DFT results

compound & space group & system & functional & remark & result & measured \\
\hline
Ac$_{3}$O$_{4}$I & P4/mmm, no. 123 & neutral I-site vacancy, 32-atom supercell, referenced to the pure elements & PBEsol & - & defect formation energy 3.75 eV & - \\
Lu5ScIn2O & I4mm & - & r2SCAN & - & density 9.497 g/cm³; mean distance to the nearest neighbour 2.530 Å; lattice constant a 6.618 Å; lattice constant c 9.304 Å; mean distance from Sc to its nearest neighbour 2.212 Å; mean distance from Lu to its nearest neighbour 2.350 Å & - \\
Sr$_{2}$AgGa$_{3}$Ge$_{4}$ & P$\bar{4}$m2, no. 115 & neutral interstitial Ga, supercell of 30 atoms & PBEsol & - & density of states within about 0.4 eV of the Fermi level 0.314 states/eV per atom & - \\
Ga$_{4}$AlPSb$_{4}$ & Imm2, no. 44 & - & optPBE-vdW & doubtful: the gap is so narrow that the bands may be crossed or inverted & calculated band gap 0.11 eV & - \\
Sc$_{6}$InN$_{7}$ & I4/mmm, no. 139 & - & SevenNet-l3i5 (machine-learned potential) & - & elastic constant C44 126.0 GPa; Poisson's ratio (Hill average) 0.236 & - \\
HgGeSb$_{2}$ (1 1 0) surface & I$\bar{4}$2d, no. 122 & d$_{slab}$ = 11.2 Å & r²SCAN+SOC & - & electron affinity 4.43 eV & - \\
PtV$_{2}$Te$_{6}$ & C2/m, no. 12 & nanosheet, 1L & HSE06+D3(BJ) & - & density of states within about 0.2 eV of the Fermi level 0.267 states/eV per atom; spin polarisation near the Fermi level 11.43 %; largest spin moment on one atom 1.979 μB & - \\
stannite Cu$_{2}$CdSnTe$_{4}$ & - & Ta substituting for Cu, 1 out of 8 & r2SCAN & - & calculated gap between filled and empty levels 0.000 eV & - \\
Sr6Pt2Au & P-31m & (11-20) surface, 14.8 Å film & HSE06 & - & calculated band gap 0.00 eV & - \\
YNi3Tl2 & Cmmm & - & TM & - & calculated band gap 0.00 eV & - \\
indium sesquioxide & C2/m, no. 12 & - & HSE06@PBE & - & calculated smallest direct gap 2.479 eV & In2O3 (Ia-3): optical gap = 3.75 eV (direct, undoped) \\
K2MnI5 & I4mm & (100) surface, 12.5 Å film & r²SCAN+rVV10 & - & largest spin moment on one atom 4.160 μB & - \\
Li$_{4}$OsH$_{6}$ & R$\bar{3}$c, no. 167 & neutral Os-on-Li antisite defect (6-fold site), 44-atom supercell, referenced to the pure elements & LAK & doubtful: it includes the strain energy of another functional's geometry & defect formation energy 4.48 eV & - \\
rhodium monoboride (10$\bar{1}$0) surface & P6$_{3}$/mmc, no. 194 & d$_{slab}$ = 8.7 Å & r2SCAN & - & surface energy 2.56 J/m² & - \\
PbSnTe$_{2}$ & Amm2, no. 38 & - & PBEsol & - & calculated band gap 0.15 eV & - \\
Bi$_{3}$SbTe$_{2}$ & C2/c, no. 15 & - & HSE06 & - & density of states within about 0.4 eV of the Fermi level 0.534 states/eV per atom & - \\